First-principles data

HISS predicts that an H atom in an interstitial position near the boundary between orthorhombic Hf0.5Zr0.5O2(100) and amorphous Al2O3 (1.4 Å into the orthorhombic Hf0.5Zr0.5O2 from interface 1, bonded to 1 O + 1 Zr at charge +1, bonded to 2 Hf + 1 Zr at charge -2) (remark: one site in one model; shallow levels aren't counted) has a stable charge with the Fermi level at the VBM of orthorhombic Hf0.5Zr0.5O2 of 1 e and a stable charge with the Fermi level at the CBM of orthorhombic Hf0.5Zr0.5O2 of -1 e. HISS predicts that the oxygen-vacancy–hydrogen complex near the interface of o-Hf0.5Zr0.5O2(100) grown on a-SiO2 (z = 1.9 Å into amorphous SiO2, with z = 0 at interface 1) (remark: one site in one model; shallow levels aren't counted; the passivant doesn't stay bonded at the defect; a nearby site is lower; a lower state of another sort isn't counted) has a stable charge with the Fermi level at the VBM of orthorhombic Hf0.5Zr0.5O2 of 3 e and a stable charge with the Fermi level at the CBM of orthorhombic Hf0.5Zr0.5O2 of -1 e.